Cd4SeS3 in R3m, at 300 K by r2SCAN+rVV10 => lattice contribution to the thermal conductivity 6.0 W/(m K), monoisotopic lattice thermal conductivity 6.2 W/(m K), κph with boundary scattering for 100 nm grains 3.4 W/(m K), lattice thermal diffusivity (D_lat) 4.0 mm²/s, CV/V 1.50 MJ/(m³ K), anharmonic linewidth/frequency (heat-capacity-weighted, %) 1.4